- HfO2 (space group Pca21), Si on Hf's site next to interstitial O, charge +1, spin 1/2, about C1 symmetry, nucleus: Si with 6 O at 1.72 to 1.89 Å, part of the defect, 1.81 Å from the atom with the most spin: PBEsol on HSE06 geometries (remark: the electron may be partly the host's own) net spin on the atom (in its Voronoi cell) -0.004 electrons
- 4H-carborundum (space group P6_3mc, #186), complex formed by Ti substituting for Si and a Si-on-C antisite, 4H polytype, charge +1, spin 1/2, on the quasi-cubic site of C and the quasi-cubic site of Si, about C3v symmetry, nucleus: C with 4 Si at 1.97 to 2.00 Å and 1 Ti at 2.16 Å, 4.66 Å from the atom with the most spin: r²SCAN on HSE06 geometries net spin on the atom (in its Voronoi cell) 0.025 electrons
- elemental silicon, Re in an interstitial position, charge 0, spin 1/2, about D2 symmetry, nucleus: Si with 4 Si at 2.35 to 2.36 Å, 4.5 Å from the atom with the most spin, mean of 4 alike, the lower in axial coupling's size of 2 such: HSE06 net spin on the atom (in its Voronoi cell) 0.005 electrons, net s spin on the atom (in its PAW sphere) 0.001 electrons, net p spin on the atom (in its PAW sphere) 0.001 electrons